{"formula": "SnAs3", "sg": "Pmm2", "xc": "PBEsol+D3(BJ)", "formation energy [eV per atom]": 0.0}
{"formula": "KH2N", "sg": "P21/m, #11", "xc": "PBEsol+D3(BJ)", "mean electronic relative permittivity": 2.756, "long-wavelength refractive index (mean over directions)": 1.660}